In2Ga2P3As in R3m, H_{i}[0], 48-atom simulation cell
functional: SOGGA
remark: doubtful: the moment doesn't fit the electron count, so bands are partly filled on this k-mesh
calculated gap between filled and empty levels: 0.000 eV

Cd2HgZnTe4 in Pm, Bi substituting for Hg, 1 in 4
functional: HSE
calculated widest gap near the Fermi level: 1.413 eV
calculated gap between filled and empty levels: 0.000 eV